formula, space group, case, theory, remark, result
LiBF4, I41/amd, -, r2SCAN, -, high-frequency relative permittivity 1.89; wavenumber of the softest optical phonon 62 cm⁻¹; maximum phonon frequency ω_max at Γ (with NAC) 1215 cm⁻¹; in-phase vibration frequency of Li and its periodic replicas 232 cm⁻¹
SrCuSb, P-6m2, -, r2SCAN, -, mean atomic volume 26 Å^3/atom
ThPd2Ge2, I4/mmm, element: Ge, "PBEsol, harmonic", -, "lowest Γ-point optical phonon frequency (PBEsol, negative if imaginary) 63 cm⁻¹; PBEsol maximum zone-center phonon frequency without the nonanalytic term 260 cm⁻¹; lowest cell-doubling zone-boundary phonon frequency from PBEsol (imaginary frequencies given as negative) 40 cm⁻¹; most negative imaginary-mode wavenumber calculated with the PBEsol functional (0 if none) 0 cm⁻¹; highest phonon frequency calculated with PBEsol 266 cm⁻¹; PBEsol mean phonon frequency ⟨ω⟩ 133 cm⁻¹"
Sr2Pt2SiP, P-6m2, -, r2SCAN, -, mean atomic volume 23 Å^3/atom
NaTaSe2, P63/mmc, -, r²SCAN+rVV10, -, net magnetic moment μ 0.0 μ_B/atom
vacancy-ordered double perovskite Cs2TeBr6, -, -, r²SCAN+rVV10 with independent particles and r²SCAN+rVV10's gap, -, IPA optical dielectric constant 5.12; spread in the absorption edge across light polarizations 0.00 eV
TaRuP, F-43m, temperature: 300, "Boltzmann equation in PET-OMat, on a structure that the potential relaxed and DFT didn't", -, "average lattice thermal conductivity at room temperature from the Boltzmann transport equation with a machine-learned potential 28.57 W/m·K; κ_L along the highest-κ_L direction (BTE, MLIP, 300 K) 28.57 W/m·K; lowest directional lattice thermal conductivity at room temperature from the Boltzmann transport equation with a machine-learning interatomic potential 28.57 W/m·K; κ_L anisotropy (max/min) at room temperature from the phonon BTE with an ML potential 1.00; κ_L,avg (300 K, isotopically pure, BTE, MLIP) 29.17 W/m·K; average phonon linewidth as a percentage of frequency at room temperature from a BTE calculation with a machine learning potential (MLP) 0.5 %"
InSbF6, R-3, -, r2SCAN, -, heat of formation -2.5 eV atom⁻¹
LiAuSe, Cmcm, -, r²SCAN+rVV10, -, net magnetic moment μ 0.0 μ_B/atom
Cs2Rb2(N3)3Cl, Pn-3, -, r2SCAN, -, incompressibility 19 GPa
Sn2SeBr2, C2/m, -, r²SCAN+rVV10, -, low-frequency dielectric constant 70
KGaBr4, Ama2, -, "r²SCAN, static, by perturbation theory", -, zero-frequency second-order non-linear optical coefficient d of the powder 2.74 pm/V; static SHG coefficient d for parallel polarizations in the optimal direction 3.86 pm/V
HgTa2S4, R-3m, -, r2SCAN, the magnetic order is undecided, maximum local magnetic moment 0.21 μ_B; μ_0M 0.08 T; abs((N_↑ − N_↓)/(N_↑ + N_↓)) at E_F 0.0 %; E(lowest non-FM order) − E(FM) 1 meV per magnetic atom
Mg2Sn(CN2)N2, P-3m1, -, r2SCAN, -, density 4.48 g/cm^3; E_hull (compound itself excluded from the hull) 38 meV/atom; cohesion energy 4.77 eV atom⁻¹
ThSiS, I4/mmm, -, r²SCAN+rVV10, -, net magnetic moment μ 0.0 μ_B/atom
Li3BiO4, P42/mnm, -, r2SCAN, -, heat of formation -1.7 eV atom⁻¹
TlPbO3, R3c, -, r2SCAN, -, density 10.05 g/cm^3; E_hull (compound itself excluded from the hull) 94 meV/atom; cohesion energy 3.54 eV atom⁻¹; N(E_F) 0.30 per eV per atom
GeNCl, Pca21, -, rev-vdW-DF2, -, density 3.40 g/cm^3; E_hull (compound itself excluded from the hull) 8 meV/atom
RbAlSi, P4/nmm, -, r2SCAN, -, 300 K resistivity of 8-nm-wide square nanowires calculated with the r²SCAN functional 79.6 μΩ-cm
HfTiCCl2, P21/m, -, PBEsol, -, net magnetic moment μ 0.0 μ_B/atom
Na2O2, P-62m, -, GLLB-SC, -, computed difference between the direct and fundamental band gaps (GLLB-SC) 0.35 eV
PtCuSi, F-43m, -, r2SCAN, -, net magnetic moment μ 0.0 μ_B/atom
K2PbH2S3, P1, -, r²SCAN+rVV10, -, heat of formation -0.8 eV atom⁻¹
HfSeS, P3m1, carriers: holes, "PBEsol, with HSE06's band energies", -, "μ_p along the axis of maximum hole mobility, from full matrix elements 130 cm²/Vs; in-plane hole mobility (basal plane) 130 cm²/Vs; μ_h along c (tetragonal, trigonal or hexagonal) 28 cm²/Vs; p-type weighted mobility μ_p(m_d*/m_0)^(3/2) 32 cm²/Vs; momentum scattering time of holes 18 fs; absolute value of the Seebeck coefficient S at p = 10¹⁸ cm⁻³ (p-type, same model) 370 μV K⁻¹"